DFT results

formula; symmetry; system; method; magnetic moment per atom [μB/atom]
Se8 Sn1 Ta2 V1; P3m1, #156; -3% uniaxial strain along [11-20]; rev-vdW-DF2; 0.09